DFT results

Formula, Space group, System, Functional, Result
VO₂ (vanadium(IV) oxide), P6₃/mmc, -, r2SCAN+D3(BJ)+SOC, density of electronic states g(E) within roughly 0.2 eV on either side of the Fermi level 0.412 states/eV per atom; largest single-site spin moment (m_max) 0.794 Bohr magnetons; largest single-atom μ_orb (magnitude) 0.014 Bohr magnetons
ZrHfNbN3, P3m1, -, PBEsol, density of electronic states g(E) within roughly 0.2 eV on either side of the Fermi level 0.342 states/eV per atom
Hf₃NbC₄, Pmmm, -, optB88-vdW, density of electronic states g(E) within roughly 0.2 eV on either side of the Fermi level 0.228 states/eV per atom
Ca2CuAl7, P4mm, -, r2SCAN+SOC, density of electronic states g(E) within roughly 0.2 eV on either side of the Fermi level 0.235 states/eV per atom
L12 TiRh₃, -, +1.5% axial strain in the [001] direction, HSE06, density of electronic states g(E) within roughly 0.2 eV on either side of the Fermi level 0.600 states/eV per atom; average v_F 5.568 10⁵ m/s; strain energy 2.783 meV atom⁻¹; stress along the uniaxial loading direction (positive for tension) 4.436 GPa
LaGe₂Al₂, I4/mmm, -, vdW-DF3-opt2, density of electronic states g(E) within roughly 0.2 eV on either side of the Fermi level 0.439 states/eV per atom
β-wolfram, -, -, HSE06, density of electronic states g(E) within roughly 0.2 eV on either side of the Fermi level 0.261 states/eV per atom
MnFe₂Al₃, P4/mmm, under 4 GPa pressure, r2SCAN, density of electronic states g(E) within roughly 0.2 eV on either side of the Fermi level 0.806 states/eV per atom; spin polarisation near the Fermi level -61.29 %; largest single-site spin moment (m_max) 2.945 Bohr magnetons
L10 ZnPt, P4/mmm, -, LDA, density of electronic states g(E) within roughly 0.2 eV on either side of the Fermi level 0.215 states/eV per atom; average v_F 11.18 10⁵ m/s
ZrTiZnGa, I-4m2, -, r2SCAN+SOC, density of electronic states g(E) within roughly 0.2 eV on either side of the Fermi level 0.754 states/eV per atom; average v_F 3.264 10⁵ m/s
TaAlPt₄, F-43m, -, r2SCAN, density of electronic states g(E) within roughly 0.2 eV on either side of the Fermi level 0.528 states/eV per atom
CuGeBi, F-43m, -, HSE06, density of electronic states g(E) within roughly 0.2 eV on either side of the Fermi level 0.256 states/eV per atom; average v_F 7.100 10⁵ m/s; elastic stiffness c11 114.1 GPa; elastic stiffness c12 49.35 GPa; elastic stiffness c44 0.13 GPa
BaCaMg, I4mm, "+2% (110) biaxial strain, out-of-plane dimension fixed", LDA, density of electronic states g(E) within roughly 0.2 eV on either side of the Fermi level 1.077 states/eV per atom; average v_F 3.205 10⁵ m/s; strain energy 4.356 meV atom⁻¹; avg. in-plane stress (+ = tension) 0.888 GPa
hexagonal dinickel phosphide, -, -, LDA, density of electronic states g(E) within roughly 0.2 eV on either side of the Fermi level 0.579 states/eV per atom
Mg₆RhAg, I4/mmm, -, r2SCAN, density of electronic states g(E) within roughly 0.2 eV on either side of the Fermi level 0.323 states/eV per atom
TiMo₂RuN₄, P-3m1, -, r2SCAN+SOC, density of electronic states g(E) within roughly 0.2 eV on either side of the Fermi level 0.646 states/eV per atom
BaMgAl, I4/mmm, -1% axial strain in the [110] direction, HSEsol, density of electronic states g(E) within roughly 0.2 eV on either side of the Fermi level 0.548 states/eV per atom; strain energy 0.412 meV atom⁻¹; stress along the uniaxial loading direction (positive for tension) -0.499 GPa
Sb₃AlN₃P, P3m1, constrained to the In₃AlN₃P lattice, PBEsol, density of electronic states g(E) within roughly 0.2 eV on either side of the Fermi level 0.347 states/eV per atom
AgPbF6, P-1, on the lattice of AgSnF6, TASK, density of electronic states g(E) within roughly 0.2 eV on either side of the Fermi level 0.554 states/eV per atom
Nb2C, P-3m1, -, PBEsol, density of electronic states g(E) within roughly 0.2 eV on either side of the Fermi level 0.496 states/eV per atom; average v_F 2.941 10⁵ m/s
ZnHfPtPd, F-43m, -, HSE06, density of electronic states g(E) within roughly 0.2 eV on either side of the Fermi level 0.414 states/eV per atom; average v_F 7.188 10⁵ m/s
BaCu2In, R-3m, on the lattice of BaPt2In, optB88-vdW, density of electronic states g(E) within roughly 0.2 eV on either side of the Fermi level 0.624 states/eV per atom; average v_F 4.831 10⁵ m/s
Pd₅CdAs, P4/mmm, constrained to the Pd₅InAs lattice, r2SCAN, density of electronic states g(E) within roughly 0.2 eV on either side of the Fermi level 0.306 states/eV per atom
V₆Pd₂CuAu, Amm2, -, vdW-DF3-opt2, density of electronic states g(E) within roughly 0.2 eV on either side of the Fermi level 0.851 states/eV per atom